Calculated properties

HfW2B4 (Immm, no. 71), interstitial hydrogen atom (H_i) by DFT-r2SCAN -> change in total magnetization of the cell upon insertion of one H atom 0.00 μB
CaHgSn (P63mc, no. 186), interstitial hydrogen atom (H_i) by DFT-r2SCAN -> change in total magnetization of the cell upon insertion of one H atom 0.00 μB
Au2InAl2Sn (P-4m2), interstitial H by BEEF-vdW -> change in total magnetization of the cell upon insertion of one H atom 0.00 μB
LuAP (LuAlO3), interstitial hydrogen atom (H_i) by SCAN -> change in total magnetization of the cell upon insertion of one H atom 1 μB